Computed values

## the gas-phase ion-pair formation e⁻ + RuI2(CO)3 → RuI(CO)3⁺ + I⁻ + e⁻
ωB97M-V//ωB97X-D3(BJ) results
remark: not checked against measurements
0 K thermochemical threshold energy: 6.88 eV

## gas-phase dissociative electron attachment e⁻ + toluene → Ph + CH3⁻
CCSD(T)//ωB97X-D3(BJ) results
remark: not checked against measurements
0 K thermochemical threshold energy: 4.33 eV

## electron-induced ion-pair dissociation of gaseous Ir(CO)(PH₃) into CO⁺ and Ir(PH₃)⁻
PBE0-D3(BJ)//ωB97X-D3(BJ) results
remark: not checked against measurements; a ground state's spin is unsure
0 K thermochemical threshold energy: 15.88 eV

## B(OH)₂⁺ + Cl + 2e⁻ channel in electron ionization of gaseous BCl(OH)₂
PBE0-D3(BJ)//ωB97X-D3(BJ) results
remark: not checked against measurements
0 K thermochemical threshold energy: 12.00 eV

## gas-phase ion-pair formation e⁻ + YCl3(NHMe2) → YCl3⁻ + HNMe2⁺ + e⁻
ωB97M-V//ωB97X-D3(BJ) results
remark: not checked against measurements
0 K thermochemical threshold energy: 8.43 eV

## the gas-phase dissociative electron attachment e⁻ + YI → Y + I⁻
CCSD(T)//ωB97X-D3(BJ) results
remark: not checked against measurements; an atom's spin-orbit lowering may be too small
0 K thermochemical threshold energy: 0.73 eV

## electron-impact dissociative attachment of SnHF gas forming SnH and F⁻
ωB97M-V//ωB97X-D3(BJ) results
remark: not checked against measurements
0 K thermochemical threshold energy: 1.58 eV

## the gas-phase dissociative electron attachment e⁻ + Ir(MeCp)(cod) → Ir(MeCp)⁻ + cod, cod: 1,5-cyclooctadiene
r2SCAN-D4//ωB97X-D3(BJ) results
remark: not checked against measurements
0 K thermochemical threshold energy: 4.12 eV

## gas-phase ion-pair formation e⁻ + SiF(OEt) → SiF⁻ + OEt⁺ (rearranged) + e⁻
r2SCAN-D4//ωB97X-D3(BJ) results
remark: not checked against measurements
0 K thermochemical threshold energy: 10.13 eV

## gas-phase ion-pair formation e⁻ + TeMe(SiH3) → TeMe⁻ + SiH3⁺ + e⁻
ωB97M-V//ωB97X-D3(BJ) results
remark: not checked against measurements
0 K thermochemical threshold energy: 8.94 eV

## the gas-phase dissociative electron attachment e⁻ + Hdmap → CH3CH(CH2)OH⁻ + NMe2, parent molecule: 1-dimethylamino-2-propanol
CCSD(T)//ωB97X-D3(BJ) results
remark: not checked against measurements
0 K thermochemical threshold energy: 2.84 eV

## gas-phase dissociative electron attachment e⁻ + Si(OH)2(OMe)2 → Si(OH)2(OMe) + OCH3⁻
r2SCAN-D4//ωB97X-D3(BJ) results
remark: not checked against measurements
0 K thermochemical threshold energy: 3.56 eV

## the gas-phase dissociative ionization e⁻ + [ZnBr2]2 → ZnBr2⁺ + ZnBr2 + 2 e⁻
B2GP-PLYP-D3(BJ)//ωB97X-D3(BJ) results
remark: not checked against measurements
0 K thermochemical threshold energy: 11.69 eV

## ion-pair production in the gas phase (e + TeF₂ → TeF⁺ + F⁻ + e)
r2SCAN-D4//ωB97X-D3(BJ) results
remark: not checked against measurements
0 K thermochemical threshold energy: 9.47 eV

## the gas-phase dissociative ionization e⁻ + HfF(OH)3 → Hf(OH)3 + F⁺ + 2 e⁻
B2GP-PLYP-D3(BJ)//ωB97X-D3(BJ) results
remark: not checked against measurements
0 K thermochemical threshold energy: 24.29 eV

## gas-phase dissociative attachment (e + TaCl₃(OH) → OH + TaCl₃⁻)
ωB97M-V//ωB97X-D3(BJ) results
remark: not checked against measurements; a ground state's spin is unsure
0 K thermochemical threshold energy: 3.54 eV

## the gas-phase dissociative electron attachment e⁻ + SiMe(OEt)3 → SiMe(OEt)2 + OEt⁻
B2GP-PLYP-D3(BJ)//ωB97X-D3(BJ) results
remark: not checked against measurements
0 K thermochemical threshold energy: 3.61 eV

## electron-impact dissociative attachment of SnH(OH)₂ gas forming Sn(OH)₂ and H⁻
PBE0-D3(BJ)//ωB97X-D3(BJ) results
remark: not checked against measurements
0 K thermochemical threshold energy: 0.34 eV

## dissociative (e,2e) reaction of gas-phase AsH₃ leading to neutral AsH₂ and the H⁺ ion
PBE0-D3(BJ)//ωB97X-D3(BJ) results
0 K thermochemical threshold energy: 16.67 eV

## the gas-phase ion-pair formation e⁻ + InMe(OH2) → InMe⁻ + H2O⁺ + e⁻
ωB97M-V//ωB97X-D3(BJ) results
remark: not checked against measurements
0 K thermochemical threshold energy: 12.61 eV

## gas-phase dissociative ionization e⁻ + Mo(MeCp) → Mo + MeCp⁺ + 2 e⁻
PBE0-D3(BJ)//ωB97X-D3(BJ) results
remark: not checked against measurements; a ground state's spin is unsure
0 K thermochemical threshold energy: 9.98 eV

## the gas-phase ion-pair formation e⁻ + TaO(OH)2 → TaO(OH)⁺ + OH⁻ + e⁻
ωB97M-V//ωB97X-D3(BJ) results
remark: not checked against measurements
0 K thermochemical threshold energy: 11.45 eV

## the gas-phase dissociative electron attachment e⁻ + TiEtCl2 → TiEtCl⁻ (rearranged) + Cl
ωB97M-V//ωB97X-D3(BJ) results
remark: not checked against measurements; a ground state's spin is unsure
0 K thermochemical threshold energy: 4.10 eV

## electron-impact dissociative attachment of WOCl₄ gas forming WCl₄ and O⁻
r2SCAN-D4//ωB97X-D3(BJ) results
remark: not checked against measurements
0 K thermochemical threshold energy: 4.88 eV

## the gas-phase dissociative ionization e⁻ + CH2ClI → CHClI + H⁺ + 2 e⁻
B2GP-PLYP-D3(BJ)//ωB97X-D3(BJ) results
remark: this method's mean absolute error is over its lab check's limit
0 K thermochemical threshold energy: 17.57 eV

## the gas-phase ion-pair formation e⁻ + PbH2 → PbH⁺ + H⁻ + e⁻
CCSD(T)//ωB97X-D3(BJ) results
remark: not checked against measurements
0 K thermochemical threshold energy: 8.69 eV

## gas-phase dissociative attachment (e + Ir(CO)(NO) → NO + Ir(CO)⁻)
r2SCAN-D4//ωB97X-D3(BJ) results
remark: not checked against measurements
0 K thermochemical threshold energy: 1.75 eV

## the gas-phase ion-pair formation e⁻ + CH2F → CH2⁺ + F⁻ + e⁻
r2SCAN-D4//ωB97X-D3(BJ) results
remark: not checked against measurements
0 K thermochemical threshold energy: 12.40 eV

## gas-phase dissociative electron attachment e⁻ + Ti(MeCp)Br3 → Ti(MeCp)Br2⁻ + Br
r2SCAN-D4//ωB97X-D3(BJ) results
remark: not checked against measurements
0 K thermochemical threshold energy: 1.77 eV

## gas-phase dissociative ionization e⁻ + SnMe3(O2CH) → SnMe3⁺ + O2CH + 2 e⁻
B2GP-PLYP-D3(BJ)//ωB97X-D3(BJ) results
remark: not checked against measurements
0 K thermochemical threshold energy: 10.72 eV

## electron-impact fragmentation of GeF(OH) gas into the positive ion GeF⁺ and the negative ion OH⁻
r2SCAN-D4//ωB97X-D3(BJ) results
remark: not checked against measurements
0 K thermochemical threshold energy: 10.58 eV

## dissociative electron attachment to gas-phase HOCl yielding OH⁻ + Cl
PBE0-D3(BJ)//ωB97X-D3(BJ) results
remark: not checked against measurements
0 K thermochemical threshold energy: 0.74 eV